1. MgZnTe2 (Cm): r²SCAN mass density 4.600 g/cm³, average nearest-neighbor distance ⟨d_NN⟩ 2.687 Å, unit cell dimension a 7.702 Å, b lattice parameter 13.33 Å, length of lattice vector c 7.275 Å, conventional unit cell angle β 90.03 degrees